tantalum vanadium nitride (TaV2N3) (P-6m2, no. 187) by r2SCAN meta-GGA => formation enthalpy -1.29 eV per atom
cesium aluminum titanium oxide (CsAlTi2O6) (R3m, no. 160) by r2SCAN meta-GGA => formation enthalpy -3.07 eV per atom
zirconium arsenide (Zr2As) (P4/nmm, no. 129) by r2SCAN meta-GGA => formation enthalpy -0.98 eV per atom
Mn3SeS2 (P-62m) by r2SCAN+rVV10 => formation enthalpy -1.04 eV per atom
Pb2FeO2(PO4) (Cmcm, no. 63) by r2SCAN+U => formation enthalpy -1.81 eV per atom
La8Ni8I3 (P-6m2) by r2SCAN meta-GGA => formation enthalpy -0.63 eV per atom
lithium manganese fluoride (Li3MnF7) (R3m, no. 160) by r2SCAN+U => formation enthalpy -2.87 eV per atom
alpha-titanium nitride bromide (Pmmn, no. 59) by HSE06+D3 => formation enthalpy -1.53 eV per atom